DFT results

Compound	Symmetry	System	Method	Remark	Result
Te$_4$V$_2$Zr	C2/m	-	BEEF-vdW	-	density of states within about 0.2 eV of the Fermi energy 0.840 states/eV per atom; largest local magnetic moment (spin contribution) 1.849 μ_B
S$_6$Y$_5$	C2/m	-	PET-OMat-S (machine-learned potential)	-	incompressibility 70 GPa
GeNiTa	Pnma	-	DFT-LDA	-	heat of formation -0.5 eV atom⁻¹
Mo$_4$SSe$_3$Te$_4$	Cm	under 6 GPa	rev-vdW-DF2	-	calculated E$_g$ (direct) 0.895 eV
Sr6AsP2At3	C2/m	-2% uniaxial strain along [100]	vdW-DF2	-	calculated bandgap 1.5 eV
ordered Fe$_5$Sn$_{0.5}$Si$_{0.5}$	C2/m	-	DFT (PBEsol)	-	density of states within about 0.4 eV of the Fermi energy 0.854 states/eV per atom; spin polarisation near the Fermi level 9.08 %; largest local magnetic moment (spin contribution) 2.332 μ_B
CoFe$_3$Si$_4$	R3	(0001) biaxial strain, ε = +2.4%	PBEsol+DMFT	-	long-time d-shell moment in the paramagnet (maximum over sites) 0.462 μ_B; maximum short-time (τ = 0) d-shell moment 1.669 μ_B; mass enhancement m*/m 1.611
Ge$_2$Ni	C2/m	-	vdW-DF-cx	doubtful: it includes the strain energy of another functional's geometry	heat of formation -0.1 eV atom⁻¹
In$_5$RhSc	P4/mmm	uniaxial strain ε = +0.5% along [100]	v2-sregTM	-	density of states within about 0.2 eV of the Fermi energy 0.326 states/eV per atom
F$_2$O	Pnma	under 6 GPa	DFT-LDA	-	directional harmonic mean hole mass ⟨1/m$_h$*⟩⁻¹ 3.235 mₑ
CsCuSe	P6$_3$/mmc	-	r2SCANh	-	calculated bandgap 1.3 eV
ZrSnSe4	-	sheet, -1% biaxial strain in its plane	r2SCAN+rVV10	-	density of states within about 0.2 eV of the Fermi energy 0.141 states/eV per atom